DFT results

| Compound | Symmetry | Theory | Bader partial charge averaged over Rh sites [e] | Bader partial charge averaged over B sites [e] |
|---|---|---|---|---|
| Rh₇B₃ | P6₃mc, #186 | DFT-r2SCAN | -0.07 | 0.17 |